First-principles data

Within DFT (PBE), a 2D sheet of V₃CrO₄Br₄ (remark: doubtful) is found to have a mixing enthalpy ΔH_mix with respect to VOBr and CrOBr in the same 2D structure of 2.160 meV/atom.